formula & space group & case & expt. & functional & theoretical bandgap energy [eV] \\
\hline
GeSi$_{5}$N$_{8}$ & I$\bar{4}$, #82 & - & - & HSE06@PBE & 5.3 \\
Sn$_{2}$Ge$_{2}$Se$_{3}$Te & P4/mmm, #123 & pressurized to 0.5 GPa & - & hybrid DFT (HSE06) & 0.0 \\
Al$_{5}$AsSb$_{4}$ & R3m, #160 & - & - & DFT (PBEsol) & 0.4 \\
Ti3CN2 & P-3m1 & +0.5% biaxial strain in the (0001) plane & - & DFT (PBE) & 0.0 \\
calcium zinc oxide CaZn$_{3}$O$_{4}$ & Pm, #6 & - & - & HSEsol & 2.8 \\
lithium tantalum niobium oxide Li$_{2}$TaNbO$_{6}$ & R3, #146 & biaxially strained by +1% in the (0001) plane & - & HSE06@PBE & 5.4 \\
BiTaO4 & Cmmm & - & BiTaO4 (phase not stated): band gap = 2.7 eV & GW (G0W0 from PBE) & 2.8 \\
tin tungsten oxide SnWO$_{5}$ & Pmm2, #25 & - & - & HSE06@PBE & 2.7 \\